3C-SiC in F-43m, W_{C}, 1E20 defects/cm3 of charge +2, W relaxes away from the ideal site, no phonon scattering by carriers, single-mode RTA, 300 K by HSE06 (partly with r2SCAN force constants) + T-matrix and Boltzmann transport (remark: the same calculation in r2SCAN missed its lab check on dopants that give free carriers; the defect's scattering is probably a little low; may not be converged in the phonon mesh; from a small supercell, whose images affect the defect strongly) -> cut-off frequency below which phonon modes account for 50% of the lattice heat conduction 2.1 THz, phonon MFP at 50% thermal conductivity accumulation 670 nm
D513 Ni2Al3(11-20) / 7 atomic planes of N-terminated rock-salt TiN(111) / D513 Ni2Al3(11-20) junction, layers given from bottom to top, coincidence supercell of 3:14:3 surface cells, strain ≤ 4.1%, close-packed directions rotated by 17° then 17° from one crystal to the next by r2SCAN (remark: this method missed its lab check; an idealized interface; it has moments that may be an artifact; a lower structure may exist) -> work of adhesion between TiN and upper Ni2Al3 3.47 J m⁻²
elementary step *SiHN(C(CH3)(NCH3))(CH3) → *SiN(C(CH3)(NCH3))(CH3) + *H over IrSi(011) (Si-terminated, cell with b < a < c) by optB88-vdW//rev-vdW-DF2 (remark: not checked against measurements) -> reaction energy relative to isolated adsorbed species, without coadsorbate interactions 0.05 eV
amorphous oxide with a metal composition of In:Ga:Zn = 2:1:2, O atom (neighbours Ga at 1.87 Å (which has 5 O), Zn at 1.97 Å (4 O), In at 2.23 Å (5 O), In at 2.31 Å (6 O); 2.96 Å from the defect) at an O vacancy (charge 0; the missing O was bonded to 2 In and 2 Zn; nearest metals Zn at 1.6 Å, Zn at 1.7 Å, In at 1.9 Å, In at 2.6 Å and Ga at 3.4 Å) by LAK with a full core hole on r2SCAN geometries (remark: such values missed their lab check; a learned potential made the glass) -> ΔE_onset (O K-edge XAS, relative to the same atom without the defect) -0.28 eV, defect-induced shift of the same atom's O K-edge absorption centroid 0.20 eV
a-Al2O3 with a surface OH coverage of 7.2 per nm², full inhibitor layer of 2,2,6,6-tetramethyl-3,5-heptanedione (enol) (bound by Hthd + OH* → C11H19O2* + H2O), supercell area 1.11 nm², surface density 1.8 molecules per nm² by rev-vdW-DF2//r2SCAN+rVV10 (remark: r2SCAN+rVV10 missed its lab check on layers' densities and losses; one patch of a glass that a learned potential made; the slab has a lower form) -> average reaction energy per molecule -0.74 eV, energy change on re-adsorption of the most loosely bound inhibitor molecule -0.73 eV
the aqueous conversion of [NbOF3(H2O)2] (distorted octahedral, singlet) to [NbOF3(H2O)] (square pyramidal, singlet), balanced by liquid water by LC-ωPBE-D3(BJ)/SMD//B3LYP-D4 with no outer waters (remark: not checked against measurements) -> standard-state Gibbs free energy change (25 °C) 14.9 kJ/mol
Si(100)-(2×1), with one H on each dimer atom, etch step (*Si)2(*SiH)Si(OH) + H2O(g) + NH3(g) → (*Si)(*SiH)Si(OH)2 + *SiH + NH3(g) (H2O breaking the Si-Si back bond, with NH3 as the proton's relay), 1.18 nm² cell by r2SCAN+rVV10 (remark: this method missed its lab check on barriers; a higher saddle may lie on the way; the saddle covers only a later part of the step) -> E(TS) − E(adsorbed reactants) 1.43 eV, relative TS energy (separated reactants = 0) 0.33 eV
decomposition of surface-bound CHCHCHCHCHO to surface-bound CHCHCCHCHO and hydrogen adatom on Cu(111) by RPBE//rev-vdW-DF2 -> forward activation barrier from the adsorbed reactant 1.02 eV
Ru in P63/mmc, interstitial carbon at a coherent (10-12) twin boundary by PBEsol on r2SCAN geometries (remark: not checked against measurements) -> ΔE_seg, most favourable site in the fault, negative values favouring segregation -0.865 eV
Ni3Si in Pm-3m, Si_{i}, displacing one Ni atom from its lattice site by r2SCAN + dilute-defect thermodynamics (remark: not checked against measurements; may not be converged with the cell's size) -> effective defect formation energy in the stoichiometric compound at low temperature 4.42 eV
gaseous MoFCl5, name: pentachlorofluoromolybdenum by ωB97M-V//ωB97X-D3(BJ) -> contribution of chlorine 3p atomic orbitals to the molecular orbital that loses an electron on vertical ionization 100 %, root-mean-square orbital radius r_rms of the electron removed by vertical ionization 2.2 Å
amorphous TiO2 with 4.1 OH per nm², tetrakis(dimethylamido)hafnium adsorbed on a full inhibitor layer of aniline (bound by aniline + OH* → C6H6N* + H2O; 2.7 per nm²), 1.46 nm² cell by transition-state theory on rev-vdW-DF2//r2SCAN+rVV10 (remark: not checked against measurements; one patch of a glass that a learned potential made; with estimated vibrations) -> activation energy of non-dissociative desorption at 250 °C (Arrhenius) 1.82 eV, 150 °C rate constant for desorption as the intact molecule, as log10(k/s⁻¹) 1.9, 250 °C rate constant for desorption as the intact molecule, as log10(k/s⁻¹) 6.0, 350 °C rate constant for desorption as the intact molecule, as log10(k/s⁻¹) 8.8
gaseous LaMe, name: methyllanthanum by ωB97M-V//ωB97X-D3(BJ) (remark: not checked against measurements; not a one-electron transition, so may not be a spectrum's first strong band) -> ionization energy without geometry relaxation 5.40 eV
Mg-Ta co-doped wurtzite AlN with 25% Mg and 12.5% Ta on the cation sites, unstressed, disorder represented by a single Al30Mg12Ta6N48 quasirandom cell by LDA (remark: the same calculation in r2SCAN+rVV10 missed its lab check) -> high-frequency dielectric constant perpendicular to the c axis 5.13, ε_∞,∥ 5.57
decomposition of chemisorbed or physisorbed CH3CH2CH2C to surface-bound CH3CH2CHC and H on Ni/Si-terminated NiSi(111) by harmonic transition-state theory on r2SCAN+rVV10//rev-vdW-DF2 (remark: the same calculation in rev-vdW-DF2 missed its lab check on barriers) -> log10(k_f/s⁻¹) at 200 °C 7.1, log10(k_f/s⁻¹) at 300 °C 8.1, log10(k_f/s⁻¹) at 400 °C 8.8, log10 of the reverse rate coefficient in s⁻¹ per surface site at 300 °C, for unit coverages of the reacting species 3.5
amorphous oxide with a metal composition of In:Ga:Zn = 10:1:1, In atom (bonded to 5 O; to 6 O without the defect; 2.29 Å from the defect) at an O vacancy (charge +2; the missing O was bonded to 4 In; nearest metals In at 2.3 Å, In at 2.4 Å, In at 2.4 Å, In at 2.8 Å and In at 3.4 Å) by LAK on r2SCAN geometries (remark: such values missed their lab check, which had only other elements; a learned potential made the glass) -> ¹¹⁵In nuclear quadrupole coupling constant (C_Q) 288 MHz
N dangling bond (backed by three Ga) with added F near the interface of Al2O3 on GaN(0001), distance from interface 2 1.3 Å, within GaN, (000-1) N-face in contact with Al2O3 by HSE06 (remark: one site in one model; the site was built around H, so may be tight; a lower structure may be missing; the passivant doesn't stay bonded at the defect; the defect moves or rebonds away from this site; not checked against measurements) -> binding energy (positive if bound) relative to interstitial F 5.1 Å into the GaN (Fermi level at mid-gap of GaN) 2.03 eV, binding energy (positive if bound) relative to interstitial F 5.1 Å into the GaN (Fermi level at the CBM of GaN) 1.66 eV
Rh monovacancy on the mixed Rh–Si termination of B20-type RhSi(100), unreconstructed surface, lowest-energy termination by PBEsol (remark: the same calculation in r2SCAN missed its lab check on pure metals' adatoms) -> migration energy along the faster of two perpendicular surface directions 2.30 eV, activation energy of diffusion, formation plus migration (along the faster of two perpendicular surface axes, stoichiometric crystal at 300 °C) 3.41 eV, E_mig along the slower of two orthogonal surface directions 2.57 eV, activation energy of diffusion, formation plus migration (along the slower of two perpendicular surface axes, stoichiometric crystal at 300 °C) 3.68 eV
ordered In0.125Al0.875N in Cm, Na_{Al}, atomically ordered alloy, substitution at the 2a Wyckoff site, 4 neighbouring N atoms, average site–N distance 1.91 Å, atoms exchanged with the pure elements by r2SCAN with HSE06 band edges (remark: not converged with the cell's size; not checked against measurements) -> formation energy (E_F = E_g/2) 5.64 eV, most stable charge state with the Fermi level at midgap -2 e
a-InGaO (In:Ga = 1:2), O atom (bonded to 3 In and 1 Ga; 2.86 Å from the defect) at an O vacancy holding one H (charge -1; as H on metal; the missing O was bonded to 2 In and 1 Ga; nearest metals Ga at 1.5 Å, In at 2.0 Å, In at 2.4 Å, Ga at 3.0 Å and Ga at 3.4 Å) by LAK on r2SCAN geometries (remark: such values missed their lab check; a learned potential made the glass; metals trap two of the electrons, and in HSE06 such forms are almost never as stable as charge +1) -> C_Q(¹⁷O) 1.79 MHz
substitutional defect I_Se in an unsupported 2H-MoSe2 sheet one monolayer thick by rev-vdW-DF2 (remark: a further charge may be stable) -> stable charge state at midgap Fermi level 1 e
B at the Σ13 (510)[001] symmetric tilt grain boundary in bcc Mo, interstitial, 3.95 solute atoms per nm² by PBEsol + Landauer transport (remark: the same calculation in r2SCAN missed its lab check on pure metals' clean boundaries; may not be converged) -> change in specific resistance relative to the clean grain boundary 0.093 fΩ m², AR 0.653 fΩ m², mean reflection coefficient for electrons 45.4 %, Landauer conductance per unit area 0.6949 ×10¹⁵ S/m²
aqueous Si-Ge scission with OH⁻ as the etching species (Si(GeH3)(OH)2-GeH3 cluster for SiGe), 1 M etchant, 3 more waters treated explicitly, associative channel by r2SCAN-D4/SMD//B3LYP-D4 (remark: this method missed its lab check; in ωB97M-V/SMD it lies below a neighboring minimum, so is no barrier from that side) -> ΔG(isolated reactants → transition state 2) for cleavage of the Si–Ge bond at 25 °C -5.1 kJ/mol
5-layer stack of MoS2 in AbA BcB CaC AcA BaB stacking, site letters run upward through the stack, cations lowercase and anions uppercase by LDA (remark: not checked against measurements; the LDA lacks long-range dispersion) -> binding energy per pair of adjacent layers 12.67 meV Å⁻²